MACE-MPA-0 (machine-learned potential) gives ordered Sn0.375Si0.625 (P-43m) (+2.4% uniaxial strain along [111], other dimensions held) an energy relative to the unstrained structure of 5.053 meV/atom and a uniaxial stress (tension positive) of 2.542 GPa.
DFT (PBEsol) gives ordered In0.75Ga0.25Se (I-42m) (+0.75% uniaxial strain along [001]) an energy relative to the unstrained structure of 0.294 meV/atom and a uniaxial stress (tension positive) of 0.520 GPa.
PET-OMAD-S (machine-learned potential) gives cubic BaZrO3 (+1.6% uniaxial strain along [111], other dimensions held) an energy relative to the unstrained structure of 2.988 meV/atom and a uniaxial stress (tension positive) of 4.024 GPa.
PET-OMat-S (machine-learned potential) predicts that KBiHf2O6 (Pmm2) (-1.5% uniaxial strain along [100]) has an energy relative to the unstrained structure of 2.182 meV/atom and a uniaxial stress (tension positive) of -3.280 GPa.
DFT (PBE) predicts that TaNb3C2N2 (Pmm2) (-0.75% biaxial strain in the (100) plane) has an energy relative to the unstrained structure of 2.545 meV/atom and a direction-averaged in-plane stress σ_ip (positive for tension) of -4.865 GPa.
PET-OMat-S (machine-learned potential) predicts that CrFeNi2P2 (P-62m) (+3% biaxial strain in the (0001) plane, other dimensions held) has an energy relative to the unstrained structure of 23.50 meV/atom and a direction-averaged in-plane stress σ_ip (positive for tension) of 9.857 GPa.
PET-OMat-S (machine-learned potential) gives WMoC2 (P63/mmc) (+0.75% biaxial strain in the (0001) plane) an energy relative to the unstrained structure of 2.584 meV/atom and a direction-averaged in-plane stress σ_ip (positive for tension) of 5.165 GPa.
DFT (PBEsol) gives ordered Ge0.25Si0.75O2 (Immm) (+2.25% shear strain between [010] and [100]) an energy relative to the unstrained structure of 2.956 meV/atom and a shear stress σ_s of 5.069 GPa.